Calculated properties

## Hf(NEtMe)4 adsorbed on α-cristobalite SiO2(101) with 2.4 OSiMe3 and 2.4 OH per nm², adsorbed without dissociation, 0.61/nm²
ωB97M-V//r2SCAN+rVV10 results
remark: not checked against measurements; one of several forms of this termination
E_ads (negative for stable adsorption): -0.86 eV

## self-supporting (101)-cut sheet of tetragonal anatase (I41/amd) TiO₂ made up of 4 layers of cations, 2×1 slab, coverage of 4 H₂O per 39 Å² on each face
r2SCAN+rVV10 results
remark: not checked against measurements; some molecules are loosely bound and turn easily; sensitive to the arrangement of H; the k-mesh can miss a band edge
electron affinity (EA) based on the bulk conduction band edge, averaged over the top and bottom surfaces: 5.07 eV

## alpha-alumina, W dopant on an Al site (W_Al), lowest formation energy configuration for each q
DD-r2SCAN results
remark: not checked against measurements
defect relaxation volume for q = 0: 9.8 Å³

## hydroxylated monoclinic ZrO2(-111), with 4.5 bridging OH per nm², carrying the product of Mo(CO)6 → Mo(CO)5* + CO, reaction Mo(CO)5* + H2 → Mo(CO)5(H2) (which leaves the surface), cell footprint 1.33 nm²
r2SCAN+rVV10 results
d_TS(Mo–H) of the bond formed in the reaction: 2.49 Å
Mo–O separation at the saddle point for the bond that breaks: 2.97 Å
lower bound on the imaginary frequency of the transition state: 207 cm^-1
ZPE contribution to the energy of the transition state measured from the separated reactants: 0.08 eV